{"compound": "NaCuTe", "space_group": "P4/nmm", "method": "PBE", "hole effective mass (harmonic mean over directions) [m0]": 0.242}
{"compound": "Mg2TiGeO6", "space_group": "R3", "method": "PBE", "hole effective mass (harmonic mean over directions) [m0]": 1.538}
{"compound": "NaI", "space_group": "Fm-3m", "system": "+0.5% biaxial strain in the (111) plane", "method": "AM05", "hole effective mass (harmonic mean over directions) [m0]": 0.808, "energy relative to the unstrained structure [meV per atom]": -0.017, "average in-plane normal stress (+ tensile, − compressive) [GPa]": 0.121}
{"compound": "Mg₂TiSiO₆", "space_group": "R-3", "system": "R-3 site ordering, fraction of unlike pairs = 100%", "method": "PBEsol", "remark": "doubtful", "hole effective mass (harmonic mean over directions) [m0]": 2.720}
{"compound": "Mg₂Cd₂Se₃Te", "space_group": "P3m1", "method": "PBE+D3(BJ)", "hole effective mass (harmonic mean over directions) [m0]": 0.386}
{"compound": "Os₄GeSi₃", "space_group": "R3", "system": "(11-20)-plane biaxial strain: +3%, cell clamped out of plane", "method": "mBJ", "remark": "doubtful", "hole effective mass (harmonic mean over directions) [m0]": 0.711}
{"compound": "rock-salt RbBr", "method": "PBE", "hole effective mass (harmonic mean over directions) [m0]": 1.465}
{"compound": "Hf₃Zr₂O₁₀", "space_group": "I4/mmm", "method": "rSCAN", "remark": "doubtful", "hole effective mass (harmonic mean over directions) [m0]": 0.737}
{"compound": "Ga₂AlAs₃", "space_group": "P3m1", "method": "PBEsol", "hole effective mass (harmonic mean over directions) [m0]": 0.112}
{"compound": "GdVO4", "space_group": "I41/amd", "system": "-1% biaxial strain in the (110) plane", "method": "LAK", "remark": "doubtful", "hole effective mass (harmonic mean over directions) [m0]": 5.956}
{"compound": "CuGaCl₄", "space_group": "Cmmm", "system": "pressure: 4 GPa", "method": "PBEsol+D3", "remark": "doubtful", "hole effective mass (harmonic mean over directions) [m0]": 1.864}
{"compound": "Ge3Si3N8", "space_group": "R3", "method": "optB88-vdW", "remark": "doubtful", "hole effective mass (harmonic mean over directions) [m0]": 1.458}